[r2SCAN] ZrNi6Si6 (P6/mmm), +1.5% uniaxial strain along [0001]: mean transverse strain = -0.394 %